DFT results

Within MACE-MPA-0 (machine-learned potential), Zr<sub>3</sub>Pd<sub>2</sub>PtIn<sub>3</sub> (#189) is found to have a bulk elastic modulus of 113 GPa.
Within DFT-PBEsol, ZnAl<sub>2</sub>O<sub>4</sub> (#63) is found to have a bulk elastic modulus of 216 GPa. When ZnAl2O4 (Fd-3m) is measured, the bulk modulus is 201.7 GPa.